PET-OMAD-S (machine-learned potential) predicts that HfCuGa (Immm) has a frequency of the lowest Γ-point optical mode (negative values denote imaginary frequencies) of -48.44 cm⁻¹.

PET-OMat-S (machine-learned potential) predicts that Sr2Mg2PdPtSi4 (C222) has a frequency of the lowest Γ-point optical mode (negative values denote imaginary frequencies) of 78.79 cm⁻¹.

HSE06+D3 gives ZrHf$_{2}$S$_{3}$Se$_{3}$ (P3m1, trigonal) (at 0.5 GPa) a frequency of the lowest Γ-point optical mode (negative values denote imaginary frequencies) of 15.79 cm⁻¹.

DFT-HSE06 predicts that AlZnAgSe$_{3}$ (Cm, monoclinic) has a frequency of the lowest Γ-point optical mode (negative values denote imaginary frequencies) of 41.45 cm⁻¹.

WC gives Na$_{2}$KP (Pmmn, orthorhombic) (-0.75% biaxial strain in the (001) plane) a frequency of the lowest Γ-point optical mode (negative values denote imaginary frequencies) of 61.54 cm⁻¹.

PET-OMat-S (machine-learned potential) gives GaCuRhTi (F$\bar{4}$3m, cubic) (-1.2% biaxial strain in the (111) plane) a frequency of the lowest Γ-point optical mode (negative values denote imaginary frequencies) of 99.73 cm⁻¹.

DFT-r2SCAN gives Ge$_{2}$Si$_{2}$C (R3m, rhombohedral) (+1.2% biaxial strain in the (0001) plane) a frequency of the lowest Γ-point optical mode (negative values denote imaginary frequencies) of 56.12 cm⁻¹.

DFT-HSE06 predicts that iron diboride (FeB$_{2}$) (P6$_{3}$/mmc, hexagonal) has a frequency of the lowest Γ-point optical mode (negative values denote imaginary frequencies) of 278.4 cm⁻¹.

DFT-r2SCAN predicts that Sc$_{2}$B (R$\bar{3}$m, rhombohedral) (on the lattice of Y2B) has a frequency of the lowest Γ-point optical mode (negative values denote imaginary frequencies) of 184.7 cm⁻¹.

r2SCAN+D3(BJ) gives N$_{2}$S$_{3}$O$_{2}$ (C2/c, monoclinic) a frequency of the lowest Γ-point optical mode (negative values denote imaginary frequencies) of 35.78 cm⁻¹.

GFN1-xTB (tight binding) predicts that AlGa$_{3}$PAs$_{3}$ (P3m1, trigonal) (+2% biaxial strain in the (0001) plane) has a frequency of the lowest Γ-point optical mode (negative values denote imaginary frequencies) of 43.18 cm⁻¹.

DFT-PBEsol gives K2NiF4-type MgRb$_{2}$F$_{4}$ (I4/mmm, tetragonal) a frequency of the lowest Γ-point optical mode (negative values denote imaginary frequencies) of 79.64 cm⁻¹.

DFT-PBEsol predicts that Sc2PtPd (P4/mmm) has a frequency of the lowest Γ-point optical mode (negative values denote imaginary frequencies) of 81.84 cm⁻¹.

DFT-r2SCAN predicts that Mo$_{4}$W$_{5}$ (I4/mmm, tetragonal) (at 5 GPa) has a frequency of the lowest Γ-point optical mode (negative values denote imaginary frequencies) of 123.0 cm⁻¹.

DFT-PBEsol gives CuNaF$_{2}$ (P6$_{3}$/mmc, hexagonal) a frequency of the lowest Γ-point optical mode (negative values denote imaginary frequencies) of -92.63 cm⁻¹, a R at 589 nm of 5.822 %, a RI at 589 nm of 1.611, an optical extinction coefficient at a wavelength of 589 nm of 0.160, a RI at 193 nm of 1.590 and an optical extinction coefficient at a wavelength of 193 nm of 0.617.

PET-OMat-S (machine-learned potential) predicts that GaPt$_{2}$CaSi (I4mm, tetragonal) has a frequency of the lowest Γ-point optical mode (negative values denote imaginary frequencies) of 76.95 cm⁻¹.

DFT-PBEsol predicts that Ta2AlC MAX phase (P63/mmc) (-2.4% biaxial strain in the (10-10) plane) has a frequency of the lowest Γ-point optical mode (negative values denote imaginary frequencies) of 69.35 cm⁻¹.

DFT-r2SCAN gives magnesium telluride (MgTe) (R3m, rhombohedral) (at 1 GPa) a frequency of the lowest Γ-point optical mode (negative values denote imaginary frequencies) of 35.70 cm⁻¹, an average κ$_{L}$ at 300 K of 11.58 W/(m·K), a phonon thermal conductivity κ$_{ph}$ in the plane normal to c at 300 K of 11.57 W/(m·K), a c-axis phonon thermal conductivity κ$_{ph}$ at T = 300 K of 11.60 W/(m·K) and a directionally averaged lattice thermal conductivity at 300 K without isotope scattering of 12.08 W/(m·K).

MACE-MPA-0 (machine-learned potential) predicts that Pd$_{3}$La$_{4}$O$_{8}$ (I4/mmm, tetragonal) has a frequency of the lowest Γ-point optical mode (negative values denote imaginary frequencies) of -48.17 cm⁻¹.

GFN1-xTB (tight binding) predicts that niobium metal (Nb) (Fddd, orthorhombic) (at 6 GPa) has a frequency of the lowest Γ-point optical mode (negative values denote imaginary frequencies) of 45.82 cm⁻¹.

DFT-r2SCAN gives NaLiTeO4 (I-4) (+2.4% uniaxial strain along [110]) a frequency of the lowest Γ-point optical mode (negative values denote imaginary frequencies) of 143.1 cm⁻¹.

PET-MAD-S 1.6 (machine-learned potential) gives ordered Ga$_{0.2}$Al$_{0.8}$N (I$\bar{4}$, tetragonal) a frequency of the lowest Γ-point optical mode (negative values denote imaginary frequencies) of 256.2 cm⁻¹, an average κ$_{L}$ at 300 K of 95.64 W/(m·K), a phonon thermal conductivity κ$_{ph}$ in the plane normal to c at 300 K of 99.18 W/(m·K), a c-axis phonon thermal conductivity κ$_{ph}$ at T = 300 K of 88.58 W/(m·K) and a directionally averaged lattice thermal conductivity at 300 K without isotope scattering of 99.28 W/(m·K).

DFT-PBEsol predicts that HgSrKSb (F$\bar{4}$3m, cubic) has a frequency of the lowest Γ-point optical mode (negative values denote imaginary frequencies) of 46.97 cm⁻¹ and a birefringence (n$_{e}$ − n$_{o}$) of 0.000.

DFT-PBEsol gives Sn$_{2}$Pd$_{2}$Ba (C2/m, monoclinic) (+2.4% uniaxial strain along [100], other dimensions held) a frequency of the lowest Γ-point optical mode (negative values denote imaginary frequencies) of 53.70 cm⁻¹.

PET-MAD-S 1.6 (machine-learned potential) predicts that Tl$_{2}$Ba$_{2}$O$_{5}$ (Ima2, orthorhombic) (+2.4% biaxial strain in the (001) plane, other dimensions held) has a frequency of the lowest Γ-point optical mode (negative values denote imaginary frequencies) of -187.6 cm⁻¹.

DFT-PBEsol gives 6H-carborundum (P6$_{3}$mc, hexagonal) a frequency of the lowest Γ-point optical mode (negative values denote imaginary frequencies) of 139.7 cm⁻¹, an average κ$_{L}$ at 300 K of 351.7 W/(m·K), a phonon thermal conductivity κ$_{ph}$ in the plane normal to c at 300 K of 399.0 W/(m·K), a c-axis phonon thermal conductivity κ$_{ph}$ at T = 300 K of 257.0 W/(m·K) and a directionally averaged lattice thermal conductivity at 300 K without isotope scattering of 396.7 W/(m·K). When it is measured, the thermal conductivity is 5 W/(cm K), or 500 W/(m K) (6H, 300 K), the thermal conductivity is 4.9 W/(cm K) (6H, single crystal, in the basal plane, 300 K, n-type, N impurity 1e17 per cm3, longitudinal heat flow) and the thermal conductivity is 273 W/(m K) (6H, single crystal, along c, 300 K, semi-insulating).

DFT-HSE06 predicts that CdSiF6 (R-3) (+2% biaxial strain in the (10-10) plane, other dimensions held) has a frequency of the lowest Γ-point optical mode (negative values denote imaginary frequencies) of 72.83 cm⁻¹.

DFT-PBEsol gives CdInPSe (R3m) a frequency of the lowest Γ-point optical mode (negative values denote imaginary frequencies) of 41.41 cm⁻¹, an average κ$_{L}$ at 300 K of 10.12 W/(m·K), a phonon thermal conductivity κ$_{ph}$ in the plane normal to c at 300 K of 9.764 W/(m·K) and a directionally averaged lattice thermal conductivity at 300 K without isotope scattering of 10.30 W/(m·K).

HSEsol gives CrB-type tantalum monoboride a frequency of the lowest Γ-point optical mode (negative values denote imaginary frequencies) of 169.1 cm⁻¹.

DFT-PBEsol gives Be$_{4}$Te$_{3}$O (P$\bar{4}$3m, cubic) a frequency of the lowest Γ-point optical mode (negative values denote imaginary frequencies) of 96.40 cm⁻¹.

SevenNet-0 (machine-learned potential) gives Y2Sc6C (Fm-3m) a frequency of the lowest Γ-point optical mode (negative values denote imaginary frequencies) of 75.57 cm⁻¹.

DFT-r2SCAN gives Cu$_{2}$Ba$_{3}$O$_{5}$ (Immm, orthorhombic) a frequency of the lowest Γ-point optical mode (negative values denote imaginary frequencies) of 69.58 cm⁻¹.